{"compound": "non-crystalline Ga2O3", "system": "O atom (bonded to 3 Ga; 3.95 Å from the defect) at interstitial H (charge -1; as H on metal; nearest metals Ga at 1.5 Å, Ga at 2.9 Å, Ga at 2.9 Å, Ga at 3.0 Å and Ga at 3.0 Å)", "method": "HSE06 on r2SCAN geometries", "remark": "such values missed their lab check; a learned potential made the glass; usually not the lowest form at this charge; includes a lasting rearrangement of the glass", "C_Q (e²qQ/h) of ¹⁷O [MHz]": 6.54}
{"compound": "amorphous SiOC (9 at.% C, no H, modeled as Si42C10O64)", "system": "reaction Si-O + H2O → Si-OH + H-O of one molecule with one Si-O bond, lowest among the bonds of this kind examined", "method": "r2SCAN on r2SCAN+rVV10 geometries", "remark": "barely checked against measurements; the glass is a bond-switching model; probably about 0.2 eV too low, to judge by coupled cluster on molecules", "energy of the transition state with respect to the separated reactants (free molecule and glass) [eV]": -0.01}